First-principles data

Compound & Space group & Functional & Result \\
\hline
MgIn$_{2}$I$_{6}$ & R3 & r2SCAN+rVV10 & average QTAIM charge of Mg 1.68 e; average QTAIM charge of In 0.94 e; average QTAIM charge of I -0.59 e \\
Hg$_{2}$GeS$_{4}$ & I-42m & r2SCAN+rVV10 & CBM effective mass 0.20 mₑ \\
Ca$_{2}$Pt$_{5}$P$_{2}$ & P4/mmm & r²SCAN & width of the energy range where the principal components of Re ε differ in sign 0.00 eV; average imaginary part of the interband relative permittivity (800–2500 nm) 39 \\
Rb$_{2}$KU$_{2}$O$_{7}$ & Cmcm & r2SCAN+U shifted to the HSE06 gap & refractive index n (λ → ∞) 1.93; high-frequency dielectric constant ε$_{∞}$ 3.71; index of refraction at 589 nm 1.98; long-wavelength Δn 0.029; birefringence at a wavelength of 589 nm 0.023; reciprocal dispersive power 25 \\